DFT results

crystal	symmetry	system	functional	remark	net spin moment of the cell [μB]	largest spin moment on one atom [μB]
YVO4	I41/amd	Zn substituting for V, 1 in 8	LDA	-	3	0.632
BaCrO4	Pnma	V substituting for Cr, 1 in 8	GGA-PBEsol	-	1	0.236
Ni$_3$Fe	Cm	neutral interstitial O (O$_{\mathrm{i}}$), calculated in a cell of 32 atoms	HSE	-	44.9	3.337
B8N3P4As	Pmm2	Ge substituting for B (site 1 of 6), 1 in 32	r²SCAN	-	1	0.171
ordered MoS$_{0.5}$SeTe$_{0.5}$	P-6m2	P substitutional on S (PS), doped with 25% phosphorus	optB88-vdW	doubtful	0.003	0.001
spinel Ni$_2$GeO$_4$	-	Al substitutional on Ni (AlNi), 1/8 substitution	r²SCAN+rVV10	doubtful: the moment doesn't fit the electron count, so bands are partly filled on this k-mesh	13.14	1.639
scheelite ScVO$_4$	-	Te substitutional on Sc (Te$_{\mathrm{Sc}}$), 1/10 substitution	MVS	-	0.951	0.162
Na$_3$InCl$_6$	P-31c	neutral vacancy on the Na sublattice (VNa) (site 2 of 2), calculated in a cell of 40 atoms	r²SCAN	-	1	0.081